Calculated properties

[r2SCAN] Hf3NbMo2N6 (#146): DOS near EF (about ±0.4 eV) = 0.270 states/eV per atom
[PBEsol] AuCu14Zn (#38): DOS near EF (about ±0.4 eV) = 0.298 states/eV per atom
[r2SCAN+D3(BJ)-ATM] BaPd6Sb4 (#187), neutral vacant antimony site (6-fold site), supercell of 33 atoms: DOS near EF (about ±0.4 eV) = 0.463 states/eV per atom
[r2SCAN] Ag8SbP2 (#12): DOS near EF (about ±0.4 eV) = 0.218 states/eV per atom